[r²SCAN+U+rVV10] schafarzikite-type NiSb₂O₄: density ρ = 5.86 g/cc, energy relative to competing phases = -24 meV per atom
[r2SCAN] Cr₄GaS₈ (F4̄3m): density ρ = 3.68 g/cc, energy relative to competing phases = 13 meV per atom, cohesive energy = 4.06 eV atom⁻¹, density of states at the Fermi energy = 0.72 per eV per atom
[r²SCAN+rVV10] CaPdBi (Pnma): density ρ = 8.28 g/cc, energy relative to competing phases = -57 meV per atom, cohesive energy = 3.89 eV atom⁻¹, density of states at the Fermi energy = 0.47 per eV per atom
[r2SCAN] WFeBa₂O₆ (Fm3̄m): density ρ = 7.65 g/cc, energy relative to competing phases = -1 meV per atom, cohesive energy = 6.04 eV atom⁻¹, density of states at the Fermi energy = 0.20 per eV per atom
[r²SCAN+rVV10] ZrSeS (P3m1): density ρ = 4.62 g/cc, energy relative to competing phases = 0 meV per atom, cohesive energy = 5.60 eV atom⁻¹
[r²SCAN+rVV10] monoclinic CoSb₂: density ρ = 8.44 g/cc, energy relative to competing phases = 21 meV per atom, cohesive energy = 3.64 eV atom⁻¹, density of states at the Fermi energy = 0.10 per eV per atom; vs measured: density 8.34 g/cm³ (300 K)
[r²SCAN+rVV10] InCsI₂ (R3̄m): density ρ = 4.30 g/cc, energy relative to competing phases = 73 meV per atom, cohesive energy = 2.67 eV atom⁻¹
[r2SCAN] ScCu2 (P6/mmm): density ρ = 6.16 g/cc, cohesive energy = 4.13 eV atom⁻¹, density of states at the Fermi energy = 0.613 per eV per atom
[r²SCAN+rVV10] Sb₂TeBr (R3̄m): density ρ = 5.54 g/cc, energy relative to competing phases = 29 meV per atom, cohesive energy = 2.66 eV atom⁻¹
[r²SCAN+rVV10] ordered CdSnSb₁.₅P₀.₅ (C2): density ρ = 5.60 g/cc, energy relative to competing phases = 17 meV per atom, cohesive energy = 2.75 eV atom⁻¹
[r²SCAN+rVV10] V₂Ca₂O₇ (P1̄): density ρ = 3.45 g/cc, energy relative to competing phases = -47 meV per atom, cohesive energy = 6.15 eV atom⁻¹
[r²SCAN+rVV10] InSbSe4 (P2/m): density ρ = 5.88 g/cc, energy relative to competing phases = 67 meV per atom, cohesive energy = 3.05 eV atom⁻¹, density of states at the Fermi energy = 0.10 per eV per atom
[r²SCAN+D4] V₃AgO₈ (P2₁/m): density ρ = 4.40 g/cc, energy relative to competing phases = -6 meV per atom
[r2SCAN] Al₄Pt₂Co (R3̄m): density ρ = 9.04 g/cc, energy relative to competing phases = 1 meV per atom, cohesive energy = 5.27 eV atom⁻¹, density of states at the Fermi energy = 0.18 per eV per atom
[r2SCAN] defect chalcopyrite In₂ZnTe₄: density ρ = 5.56 g/cc, energy relative to competing phases = -16 meV per atom, cohesive energy = 2.70 eV atom⁻¹; vs measured: density 5.83 g/cm³ (defect chalcopyrite)
[LDA] VMgLiO₄ (Cmcm): density ρ = 3.38 g/cc, energy relative to competing phases = -7 meV per atom
[r²SCAN+rVV10] BaMnSe2 (Pnma): density ρ = 5.09 g/cc, energy relative to competing phases = 10 meV per atom, cohesive energy = 4.44 eV atom⁻¹
[r2SCAN] Y2Al2Ge3 (C2/m): density ρ = 5.01 g/cc, energy relative to competing phases = 16 meV per atom, cohesive energy = 4.49 eV atom⁻¹, density of states at the Fermi energy = 0.55 per eV per atom
[r²SCAN+rVV10] beta-TiAl₂O₅: density ρ = 3.74 g/cc, energy relative to competing phases = 33 meV per atom, cohesive energy = 6.67 eV atom⁻¹; vs measured: density 3.7 g/cm³
[r2SCAN] ZnLa₂O₄ (Pnma): density ρ = 5.61 g/cc, energy relative to competing phases = 37 meV per atom, cohesive energy = 6.01 eV atom⁻¹
[r2SCAN] Pt₇Mg (Fm3̄m): density ρ = 18.96 g/cc, energy relative to competing phases = -18 meV per atom, cohesive energy = 5.53 eV atom⁻¹, density of states at the Fermi energy = 1.14 per eV per atom
[r2SCAN] AuPd₄ (Immm): density ρ = 13.37 g/cc, energy relative to competing phases = 13 meV per atom, cohesive energy = 4.00 eV atom⁻¹, density of states at the Fermi energy = 1.26 per eV per atom
[r²SCAN+rVV10] chalcopyrite CdSiSb₂: density ρ = 5.33 g/cc, energy relative to competing phases = 79 meV per atom, cohesive energy = 2.90 eV atom⁻¹
[r2SCAN] Ta₄CN (C2/m): density ρ = 15.27 g/cc, energy relative to competing phases = 47 meV per atom, density of states at the Fermi energy = 0.38 per eV per atom